Nb₂Au (space group I4/mmm, no. 139) / r²SCAN / lightness in the CIE L*a*b* color space 82 / colour parameter a* 0.00 / b* 4 / chroma (C*ab) 4
Ca₂Cu₂SbP (space group P-6m2, no. 187) / r²SCAN / lightness in the CIE L*a*b* color space 76 / colour parameter a* -2 / b* 2 / chroma (C*ab) 3